DFT results

compound & space group & functional & result \\
\hline
Rh$_{3}$Ta$_{2}$ & Fdd2, #43 & r2SCAN meta-GGA & cell volume per atom 15.4 Å³/atom \\
C$_{2}$H$_{5}$Cd$_{2}$N$_{5}$O$_{8}$S$_{2}$ & P$\bar{1}$, #2 & HSE06 hybrid DFT & calculated energy band gap 4.18 eV \\
C$_{10}$H$_{13}$BrO$_{4}$S & P$\bar{1}$, #2 & r2SCAN+rVV10 shifted to the HSE06 gap & direct optical absorption onset E$_{onset}$ at 1 μm⁻¹ 4.79 eV; calculated absorption onset energy minus bandgap 0.09 eV; direct optical absorption onset E$_{onset}$ at 10 μm⁻¹ 4.83 eV; optical absorption coefficient for vertical transitions at a wavelength of 589 nm 0.00 per μm; photovoltaic efficiency limit of a 0.5 μm film from direct optical transitions 0.0 % \\
Rh$_{3}$Zr$_{4}$Ge & Pm, #6 & r2SCAN meta-GGA & zirconium 4d density of states at the Fermi energy per eV per zirconium atom 0.72; rhodium 4d density of states at the Fermi energy per eV per rhodium atom 0.21; germanium 4s density of states at the Fermi energy per eV per germanium atom 0.025; germanium 4p density of states at the Fermi energy per eV per germanium atom 0.23 \\
SrHAt & P4/nmm & r2SCAN+rVV10 & m* of holes parallel to the (001) plane 1.4 m₀; hole mass parallel to the c-axis 0.29 m₀ \\
Rh$_{2}$GeSi & P2$_{1}$/m, #11 & r2SCAN meta-GGA & ε′(633 nm) 18; Im(ε) at 633 nm 15 \\
TlLiS$_{2}$ & I$\bar{4}$2d, #122 & r2SCAN meta-GGA & electric field gradient V$_{zz}$ at S -13.2 ×10²¹ V/m²; asymmetry parameter η of the S EFG tensor 0.62; magnitude of the S quadrupole coupling constant 22.2 MHz; highest zero-field quadrupole resonance frequency of the S nuclei 11.8 MHz \\
Pd$_{9}$CoMn$_{2}$ & P4/mmm, #123 & r2SCAN meta-GGA & closest Co–Pd contact distance 2.72 angstrom; closest Pd–Pd contact distance 2.72 angstrom; closest Mn–Pd contact distance 2.74 angstrom \\
Mo$_{3}$NbTa$_{4}$ & Pmmm, #47 & r2SCAN meta-GGA & electronic density of states N(E$_{F}$) with SO coupling 0.92 per eV per atom \\
Co$_{2}$MgLa$_{8}$ & C2/m, #12 & r2SCAN meta-GGA & m(Co) 0.17 μB \\
PuTh$_{2}$Sr$_{3}$As$_{6}$ & C2/m, #12 & r2SCAN+rVV10 & closest Pu–As contact distance 2.93 angstrom; closest Th–As contact distance 2.98 angstrom; closest Sr–As contact distance 3.16 angstrom \\
CuAgNa$_{2}$F$_{6}$ & P2$_{1}$/c, #14 & r2SCAN meta-GGA & closest Cu–F contact distance 1.91 angstrom; closest Ag–F contact distance 2.23 angstrom; closest Na–F contact distance 2.28 angstrom \\